Calculated properties

HSE06 gives CuInGaTe4 (P222) a theoretical band gap of 0.00 eV.